First-principles data

[r2SCAN+rVV10 on rescaled rev-vdW-DF2 geometries] one N atom filling a monovacancy 2.1 Å beneath the Mo(110) surface, relaxed N position: off-site (remark: the same calculation in rev-vdW-DF2 missed its lab check on pure metals): ΔE for host + NH3(g) → host with N in place of one Mo + 3/2 H2(g) + Mo(s) = 2.35 eV, segregation energy ΔE_seg referenced to a like site 4.4 Å beneath the surface (negative values favour this site) = -0.25 eV